DFT results

Task: estimate the DFT-PBEsol result for the (010) surface of Ga2 N1 Ta4 in No. 55 (14.7 Å film).
Answer: electronic density of states near the Fermi level (within about 0.2 eV) 0.536 states/eV per atom

Q: What does DFT (LDA) give for Cr8 Mo1 in No. 139?
A: The electronic density of states near the Fermi level (within about 0.2 eV) is 0.715 states/eV per atom.

Task: estimate the SG4 result for the (100) surface of Bi1 Rh1 Sr1 in No. 11 (10.9 Å film).
Answer: electronic density of states near the Fermi level (within about 0.2 eV) 0.469 states/eV per atom

Task: estimate the DFT-r2SCAN result for a slab model of the (100) surface of Co3 Si1 (about 8 Å thick, with Fe for the outermost Co) (remark: doubtful).
Answer: electronic density of states near the Fermi level (within about 0.2 eV) 0.558 states/eV per atom and spin polarisation in the vicinity of the Fermi level -49.56 %

Q: What does r2SCAN+rVV10 give for a 2D slab of F3 O1 W1 in No. 63 (2 layers)?
A: The electronic density of states near the Fermi level (within about 0.2 eV) is 0.745 states/eV per atom.

Q: What does DFT-PBEsol give for the (100) surface of Lu1 Pd2 Si1 in No. 62 (10.7 Å film)?
A: The electronic density of states near the Fermi level (within about 0.2 eV) is 0.529 states/eV per atom.

Q: What does DFT-HSE06 give for the (11-20) surface of Au1 Hf4 N2 Sn1 in No. 187 (6.5 Å film)?
A: The electronic density of states near the Fermi level (within about 0.2 eV) is 0.446 states/eV per atom.

Task: estimate the DFT-HSE06 result for the (10-10) surface of As2 Co1 Mo1 in No. 194 (14.8 Å film).
Answer: electronic density of states near the Fermi level (within about 0.2 eV) 0.431 states/eV per atom

Task: estimate the HISS result for Mo1 P4 Ta1 W2 in No. 187.
Answer: electronic density of states near the Fermi level (within about 0.2 eV) 0.299 states/eV per atom

Q: What does DFT-r2SCAN give for the (11-20) surface of Al6 Cu1 Ni1 Pt2 in No. 156 (6.2 Å film)?
A: The electronic density of states near the Fermi level (within about 0.2 eV) is 0.377 states/eV per atom.

Task: estimate the r2SCAN+D3(BJ)-ATM result for the (110) surface of Au1 Ca5 Zn4 in No. 123 (7.6 Å film).
Answer: electronic density of states near the Fermi level (within about 0.2 eV) 0.735 states/eV per atom

Q: What does r2SCAN+SOC give for Ge2 Pd1 Y2 in No. 127?
A: The electronic density of states near the Fermi level (within about 0.2 eV) is 0.580 states/eV per atom.

Q: What does DFT-r2SCAN give for a slab model of the (10-10) surface of Al3 Pd1 Si2 Y3 (about 12 Å thick (on the ordered crystal's own axes), with Lu for the outermost Y)?
A: The electronic density of states near the Fermi level (within about 0.2 eV) is 0.262 states/eV per atom.

Task: estimate the HISS result for LaScAgGa in F-43m.
Answer: electronic density of states near the Fermi level (within about 0.2 eV) 0.521 states/eV per atom and average electron speed at the Fermi level 4.088 10⁵ m/s

Q: What does DFT-HSE06 give for a (10-10) film of Hf6AgSb2 (about 13 Å thick (on the ordered crystal's own axes), with Zr for the outermost Hf)?
A: The electronic density of states near the Fermi level (within about 0.2 eV) is 0.635 states/eV per atom.

Q: What does DFT-HSE06 give for the (100) surface of Ti4Nb4Zn in I4/mmm (18.7 Å film)?
A: The electronic density of states near the Fermi level (within about 0.2 eV) is 0.917 states/eV per atom.

Q: What does DFT-PBEsol give for the (100) surface of Co1 Mn2 Ni1 in No. 119 (7.0 Å film) (remark: doubtful)?
A: The electronic density of states near the Fermi level (within about 0.2 eV) is 1.265 states/eV per atom, the spin polarisation in the vicinity of the Fermi level is 19.45 % and the largest on-site spin moment is 3.388 Bohr magnetons.

Task: estimate the DFT-PBEsol result for the (110) surface of Al4 Co1 Ir5 in No. 123 (6.3 Å film).
Answer: electronic density of states near the Fermi level (within about 0.2 eV) 0.771 states/eV per atom, spin polarisation in the vicinity of the Fermi level -19.35 % and largest on-site spin moment 2.003 Bohr magnetons

Q: What does DFT-r2SCAN give for the (110) surface of Ba1 Cu4 P2 in No. 12 (7.6 Å film)?
A: The electronic density of states near the Fermi level (within about 0.2 eV) is 0.277 states/eV per atom.

Q: What does DFT-PBEsol give for the (101) surface of Ru1 Sb2 Y1 in No. 129 (11.8 Å film)?
A: The electronic density of states near the Fermi level (within about 0.2 eV) is 0.542 states/eV per atom.

Task: estimate the DFT-PBEsol result for La4CoTe2 in I4/mmm.
Answer: electronic density of states near the Fermi level (within about 0.2 eV) 0.791 states/eV per atom, Hill-averaged shear modulus GH 24.79 GPa, modulus of elasticity (Hill average) 65.17 GPa, stiffness matrix element C11 100.6 GPa, stiffness matrix element C12 40.96 GPa and stiffness matrix element C13 31.72 GPa

Task: estimate the MS-B86bl result for the (10-10) surface of Au1 Pd1 Sb2 in No. 164 (7.4 Å film).
Answer: electronic density of states near the Fermi level (within about 0.2 eV) 0.512 states/eV per atom

Q: What does SOGGA give for the (110) surface of MnP-type PdGe in No. 62 (7.6 Å film) (remark: doubtful)?
A: The electronic density of states near the Fermi level (within about 0.2 eV) is 0.438 states/eV per atom.

Task: estimate the DFT-PBEsol result for the (100) surface of Mn2Zr2CGe2 in I4/mmm (9.5 Å film).
Answer: electronic density of states near the Fermi level (within about 0.2 eV) 0.701 states/eV per atom, spin polarisation in the vicinity of the Fermi level -10.89 % and largest on-site spin moment 1.830 Bohr magnetons